First-principles data

Co2NiPt (Pmmm) by SevenNet-0 (machine-learned potential) => polycrystalline shear modulus in the Voigt-Reuss-Hill approximation 77.85 GPa, aggregate Young's modulus Y (VRH) 211.4 GPa, νH 0.357
InAlO3 (R32) by DFT (LDA) => polycrystalline shear modulus in the Voigt-Reuss-Hill approximation 95.64 GPa, aggregate Young's modulus Y (VRH) 250.0 GPa, C11 379.4 GPa, C12 182.5 GPa
Ta2Nb2C3N (P3m1) by PET-OMat-S (machine-learned potential) => polycrystalline shear modulus in the Voigt-Reuss-Hill approximation 137.8 GPa, aggregate Young's modulus Y (VRH) 356.9 GPa, maximum phonon frequency at Γ (simulation cell) 713.1 1/cm
AlAs2In3P2 (Pm) by PET-OMat-S (machine-learned potential) => polycrystalline shear modulus in the Voigt-Reuss-Hill approximation 30.90 GPa, aggregate Young's modulus Y (VRH) 78.61 GPa, mixing energy relative to In2PAs and Al2PAs in the Pmn21 structure 6.512 meV/atom